Simulation summary

Calculations on Ca4P2O (space group I4/mmm) (+2.25% biaxial strain in the (110) plane, other dimensions held) with DFT-LDA yield a mh* (harmonic average over directions) of 0.506 m0, a total energy per atom referenced to zero strain of 10.16 meV/atom and a ⟨σ∥⟩ (tension positive) of 3.490 GPa.

With r2SCAN meta-GGA, we obtain for Ge1 O6 Si2 (space group No. 21) (+2% (010) biaxial strain) a cell parameter a of 5.222 angstrom, a unit-cell parameter b of 8.801 angstrom, a c-axis length of 5.771 angstrom, a volumetric mass density of 2.815 g/cc, an average nearest-neighbor distance of 1.631 angstrom and a minimum first-shell coordination distance d_min of Si of 1.617 angstrom.

Calculations on NaNbS2 (space group P63/mmc) (-3.6% biaxial strain in the (10-10) plane) with PW91 yield a total energy per atom referenced to zero strain of 26.73 meV/atom and a ⟨σ∥⟩ (tension positive) of -6.732 GPa.

Calculations on SnSi7 (space group Pmm2) (on the lattice of GeSi7) with GFN1-xTB (tight binding) yield a G_VRH of 39.32 GPa, an isotropic Young's modulus in the Voigt–Reuss–Hill (VRH) scheme of 104.1 GPa, a Poisson's ratio (Hill) of 0.324, a longitudinal wave velocity of the polycrystalline aggregate of 7.172 km s⁻¹, a S-wave velocity of the polycrystalline material of 3.658 km s⁻¹ and a Debye temperature from elastic constants of 433.7 K.

Calculations on GeSi5C6 (space group P31m) (-0.5% biaxial strain in the (10-10) plane) with DFT-LDA yield a conduction-band effective mass of 0.34 m0.

Calculations on Hf2 N5 Ta3 (space group No. 166) with DFT (PBEsol) (remark: doubtful) yield an electronic density of states near the Fermi level (within about 0.2 eV) of 0.361 states/eV per atom.

With PBE+D3(BJ), we obtain for Bi1 Sb1 Se1 Te2 (space group No. 160) (+3.6% (0001) biaxial strain) a cell parameter a of 4.397 angstrom, a c-axis length of 28.32 angstrom, a volumetric mass density of 6.986 g/cc, an average nearest-neighbor distance of 3.051 angstrom, a minimum first-shell coordination distance d_min of Sb of 3.028 angstrom and a longest Sb bond length in the first coordination shell of 3.048 angstrom.

Calculations on Ni8GeSi3 (space group Pm) with r2SCAN meta-GGA yield an electronic density of states near the Fermi level (within about 0.4 eV) of 0.408 states/eV per atom.

Calculations on antifluorite Be2C with HSE06 hybrid DFT yield a computed Eg of 1.91 eV.

Calculations on Fe1 Pd3 Zr2 (space group No. 166) with EAM (force field) yield a G_VRH of 59.87 GPa, an isotropic Young's modulus in the Voigt–Reuss–Hill (VRH) scheme of 163.4 GPa, a stiffness matrix element C11 of 304.9 GPa, a stiffness matrix element C12 of 169.6 GPa, a stiffness matrix element C13 of 151.7 GPa and a stiffness matrix element C33 of 267.5 GPa.

Calculations on tetragonal perovskite SrRuO3 (space group No. 140) (+1.5% equibiaxial strain in (110), other strain components zero) with MACE-MPA-0 (machine-learned potential) yield a total energy per atom referenced to zero strain of 6.469 meV/atom and a ⟨σ∥⟩ (tension positive) of 5.309 GPa.

With DFT-LDA, we obtain for half-Heusler TiPtGe (space group No. 216) (-1% (111) biaxial strain) (remark: doubtful: it includes the strain energy of another functional's geometry) a total energy per atom referenced to zero strain of -1.422 meV/atom.

In the lab, unstrained Si3N4 (α, P31c) shows a = 7.748, c = 5.618 Å (298 K) and a density of 3.2 g/cm³ (300 K). Calculations on alpha-Si3N4 (-2.4% uniaxial strain parallel to [0001]) with DFT (PBE) yield a cell parameter a of 7.851 angstrom, a c-axis length of 5.524 angstrom, a volumetric mass density of 3.160 g/cc, an average nearest-neighbor distance of 1.730 angstrom, a minimum first-shell coordination distance d_min of Si of 1.721 angstrom and a longest Si bond length in the first coordination shell of 1.751 angstrom.

Calculations on Al1 Ga1 O6 Sc2 (space group No. 187) (-1.2% uniaxial strain parallel to [11-20]) with MACE-MPA-0 (machine-learned potential) yield a total energy per atom referenced to zero strain of 1.042 meV/atom and a uniaxial stress (+ tensile, − compressive) of -2.558 GPa.

Calculations on As1 Ga3 P2 (space group No. 156) with DFT (PBEsol) yield a cell parameter a of 3.896 angstrom, a c-axis length of 9.546 angstrom, a volumetric mass density of 4.580 g/cc and an average nearest-neighbor distance of 2.367 angstrom.

With r2SCAN meta-GGA, we obtain for rutile VO2 (+0.5% (001) biaxial strain) (remark: doubtful) an electronic density of states near the Fermi level (within about 0.2 eV) of 0.840 states/eV per atom, a total energy per atom referenced to zero strain of 0.512 meV/atom and a ⟨σ∥⟩ (tension positive) of 2.239 GPa.

Calculations on Pb3 S1 Se2 (space group No. 71) (+1.2% (001) biaxial strain) with DFT (PBE) yield a cell parameter a of 4.396 angstrom, a unit-cell parameter b of 6.230 angstrom, a c-axis length of 12.93 angstrom, a volumetric mass density of 7.610 g/cc, an average nearest-neighbor distance of 3.058 angstrom and a minimum first-shell coordination distance d_min of S of 3.022 angstrom.

With r2SCAN meta-GGA, we obtain for O6 Sc3 Ti1 (space group No. 189) a formation energy per atom of -3.43 eV/atom.

With mBJ, we obtain for Ga1 N6 Sc4 Y1 (space group No. 8) (+1% (100) biaxial strain) a computed Eg (direct) of 1.451 eV.

Calculations on Co2 Rh1 Ta1 (space group No. 123) with DFT (PBEsol) yield a formation energy per atom of -0.36 eV/atom.

Calculations on Hf2 Se6 Ta1 (space group No. 164) (+2.25% shear, axes [11-20] and [1-100]) with optB88-vdW yield an electronic density of states near the Fermi level (within about 0.2 eV) of 0.283 states/eV per atom.

Calculations on a sheet of FeCl3 with LDA+U yield an electron affinity of 5.96 eV.

When AlN (P63mc) is measured, the band gap is 5.9 eV (wurtzite, 300 K). With r2SCAN meta-GGA, we obtain for wurtzite AlN (space group P63mc) a computed Eg of 4.90 eV.

Calculations on Al1 Ga2 In1 O6 (space group No. 8) (+1% (001) biaxial strain) with DFT (PBEsol) yield a V/N of 11.3 A^3/atom.